{"formula": "FeB-type HfSi", "sg": "Pnma", "xc": "DFT (PBEsol)", "density of states within about 0.2 eV of the Fermi level [states/eV per atom]": 0.216}
{"formula": "1T-PtSe₂", "case": "(0001) in-plane biaxial strain of +1.5%, no out-of-plane cell relaxation", "xc": "optB88-vdW", "remark": "doubtful: it relaxed to a cell whose proportions differ from the given one's by over 8%", "density of states within about 0.2 eV of the Fermi level [states/eV per atom]": 0.186, "energy relative to the unstrained cell [meV/atom]": 6.356, "mean in-plane stress, positive in tension [GPa]": 3.014}
{"formula": "ordered Sn₀.₅Ge₀.₅", "sg": "I4̄m2", "case": "ε_biax = +2.4% in the (001) plane", "xc": "DFT (PBEsol)", "density of states within about 0.2 eV of the Fermi level [states/eV per atom]": 0.137, "energy relative to the unstrained cell [meV/atom]": 7.398, "mean in-plane stress, positive in tension [GPa]": 1.702}
{"formula": "VTiGe2", "sg": "Cmmm", "case": "on the lattice of HfTiGe2", "xc": "r2SCAN+rVV10", "density of states within about 0.2 eV of the Fermi level [states/eV per atom]": 0.779, "mean Fermi velocity [10⁵ m/s]": 3.051}